Formula; Space group; Case; Functional; Remark; Result; lab value
Ag₅Ba₂LaSSe₅; Cm, #8; -1% (010) biaxial strain; DFT (PBEsol); -; "lowest optical phonon at the zone centre (negative if imaginary) 34.59 cm⁻¹; mean electronic relative permittivity 8.607; long-wavelength refractive index (mean over directions) 2.934"; -
CaAl₂O₄ (monocalcium aluminate); P2₁/m, #11; +1.6% (001) biaxial strain; DFT (PBEsol); -; lowest optical phonon at the zone centre (negative if imaginary) 140.1 cm⁻¹; -
GaI₂InSe₂; Cm, #8; -0.75% (010) biaxial strain; DFT-LDA; -; lowest optical phonon at the zone centre (negative if imaginary) 27.99 cm⁻¹; -
GeIn₄O₈Zn; R3m, #160; -; SevenNet-l3i5 (machine-learned potential); -; lowest optical phonon at the zone centre (negative if imaginary) 63.82 cm⁻¹; -
KGaO2; P63/mmc; -; r2SCAN+D3(BJ)-ATM; -; "lowest optical phonon at the zone centre (negative if imaginary) 70.16 cm⁻¹; mean electronic relative permittivity 3.479; long-wavelength refractive index (mean over directions) 1.865; birefringence (extraordinary less ordinary index) -0.096"; -
ZrSn₂O₆ (zirconium tin oxide); P-31m, #162; with the lattice vectors of ZrGe₂O₆; PET-OMAD-S (machine-learned potential); -; lowest optical phonon at the zone centre (negative if imaginary) 53.02 cm⁻¹; -
AlAs₃In₃P; Pmm2, #25; at p = 1 GPa; DFT (PBEsol); -; lowest optical phonon at the zone centre (negative if imaginary) 43.06 cm⁻¹; -
CuAgZnGeS4; I-4; +2.25% shear strain between [110] and [001]; DFT (PBEsol); -; lowest optical phonon at the zone centre (negative if imaginary) 57.50 cm⁻¹; -
TiGe (titanium germanide); Immm, #71; -; r2SCAN meta-GGA; -; lowest optical phonon at the zone centre (negative if imaginary) -80.60 cm⁻¹; -
intermetallic Pd₂Ni; I4/mmm, #139; +2% uniaxial strain parallel to [001]; DFT (PBEsol); -; lowest optical phonon at the zone centre (negative if imaginary) 126.7 cm⁻¹; -
intermetallic BaSrPd₂Zn₂; P-3m1, #164; -; DFT (PBEsol); -; "lowest optical phonon at the zone centre (negative if imaginary) 63.62 cm⁻¹; resistivity from phonons at 300 K (in the basal plane) 11.91 μΩ cm; resistivity from phonons at 300 K (along c) 54.94 μΩ cm; electron-phonon coupling constant λ 0.262; electrons' mean free path at 300 K 12.33 nm"; -
intermetallic TaNi₅; P-62m, #189; -; HSE06 hybrid DFT; -; lowest optical phonon at the zone centre (negative if imaginary) 129.6 cm⁻¹; -
ScInAl₂N₄ (scandium indium aluminum nitride); P-4m2, #115; -; SevenNet-0 (machine-learned potential); -; lowest optical phonon at the zone centre (negative if imaginary) 119.8 cm⁻¹; -
intermetallic Ta₂WAl₉; Fmmm, #69; -; MACE-MPA-0 (machine-learned potential); -; lowest optical phonon at the zone centre (negative if imaginary) 70.86 cm⁻¹; -
CaCu₂As₂ (calcium copper arsenide); P-3m1, #164; -; DFT (PBEsol); -; "lowest optical phonon at the zone centre (negative if imaginary) 81.83 cm⁻¹; resistivity from phonons at 300 K (in the basal plane) 19.66 μΩ cm; resistivity from phonons at 300 K (along c) 48.53 μΩ cm; electron-phonon coupling constant λ 0.395; electrons' mean free path at 300 K 6.258 nm"; -
hexagonal diamond Sn; P63/mmc; -; r2SCAN meta-GGA; "metallic, and in good metals electrons carry most of the heat; the lattice part leaves out scattering by electrons, so may be too high"; "lowest optical phonon at the zone centre (negative if imaginary) 30.69 cm⁻¹; mean lattice thermal conductivity at 300 K 19.19 W/(m K); lattice thermal conductivity across the c axis at 300 K 19.84 W/(m K); lattice thermal conductivity along the c axis at 300 K 17.89 W/(m K); mean lattice thermal conductivity at 300 K with a single isotope of each element 20.34 W/(m K)"; "Sn (I41/amd): thermal conductivity = 74 W/(m K) (in the basal plane, 300 K), thermal conductivity = 51.8 W/(m K) (single crystal, along c, 298 K); Sn (β-Sn (white), I41/amd): thermal conductivity = 66.6 W/(m K) (300 K)"
intermetallic MoPt₄; I4/m, #87; -; PET-OMat-S (machine-learned potential); -; lowest optical phonon at the zone centre (negative if imaginary) 107.4 cm⁻¹; -
BrCa₃Cl₅; Amm2, #38; -; DFT (PBEsol); -; "lowest optical phonon at the zone centre (negative if imaginary) 52.49 cm⁻¹; mean electronic relative permittivity 3.528; long-wavelength refractive index (mean over directions) 1.878"; -
CdCN2; R-3m; +1% biaxial strain in the (0001) plane, other dimensions held; r2SCAN+D3(BJ)-ATM; -; "lowest optical phonon at the zone centre (negative if imaginary) 188.5 cm⁻¹; mean electronic relative permittivity 4.135; long-wavelength refractive index (mean over directions) 2.034; birefringence (extraordinary less ordinary index) 0.645"; -
intermetallic PdCuAl₂; P4/mmm, #123; with the lattice vectors of PdCuZn₂; r2SCAN meta-GGA; -; lowest optical phonon at the zone centre (negative if imaginary) 111.2 cm⁻¹; -
BrH₂K₃; P-3m1, #164; -; SevenNet-0 (machine-learned potential); -; lowest optical phonon at the zone centre (negative if imaginary) 60.15 cm⁻¹; -
intermetallic Ta₉Sn₂Pb; C2/m, #12; -; PET-OMAD-S (machine-learned potential); -; lowest optical phonon at the zone centre (negative if imaginary) 38.48 cm⁻¹; -
rock-salt CdS; Fm-3m; +4.5% uniaxial strain along [001]; PBEsol+D3(BJ); -; lowest optical phonon at the zone centre (negative if imaginary) 44.50 cm⁻¹; -
CsHgInBr6; P312; on the lattice of CsHgInCl6; DFT (PBEsol); -; "lowest optical phonon at the zone centre (negative if imaginary) 12.37 cm⁻¹; mean electronic relative permittivity 3.787; long-wavelength refractive index (mean over directions) 1.946; birefringence (extraordinary less ordinary index) -0.161"; -
CsRbZnS (cesium rubidium zinc sulfide); F-43m, #216; -; PET-OMat-S (machine-learned potential); -; lowest optical phonon at the zone centre (negative if imaginary) 48.33 cm⁻¹; -
BaPtF₆ (barium hexafluoroplatinate); R-3m, #166; -; r2SCAN meta-GGA; doubtful; lowest optical phonon at the zone centre (negative if imaginary) -52.05 cm⁻¹; -
LaCdZnAl2; I-4m2; -; DFT (PBEsol); -; "lowest optical phonon at the zone centre (negative if imaginary) 76.89 cm⁻¹; resistivity from phonons at 300 K (in the basal plane) 13.68 μΩ cm; resistivity from phonons at 300 K (along c) 18.30 μΩ cm; electron-phonon coupling constant λ 0.248; electrons' mean free path at 300 K 13.78 nm"; -
LaSc2Br3At6; Cm; -; PET-MAD-S 1.6+D3(BJ) (machine-learned potential); -; lowest optical phonon at the zone centre (negative if imaginary) 20.19 cm⁻¹; -
K2NiF4-type Ba₂O₄Ru; I4/mmm, #139; -; DFT (PBEsol); -; lowest optical phonon at the zone centre (negative if imaginary) 96.25 cm⁻¹; -
WInO₄ (tungsten indium oxide); Cmmm, #65; (001)-plane biaxial strain: +3%, cell clamped out of plane; PET-MAD-S 1.6 (machine-learned potential); -; lowest optical phonon at the zone centre (negative if imaginary) 118.8 cm⁻¹; -
Ni2CuAl; P4/mmm; -; DFT-LDA; -; lowest optical phonon at the zone centre (negative if imaginary) 188.9 cm⁻¹; -
antifluorite dimagnesium carbide; -; -; DFT (PBEsol); -; "lowest optical phonon at the zone centre (negative if imaginary) 374.2 cm⁻¹; mean electronic relative permittivity 8.867; long-wavelength refractive index (mean over directions) 2.978; birefringence (extraordinary less ordinary index) 0.000"; -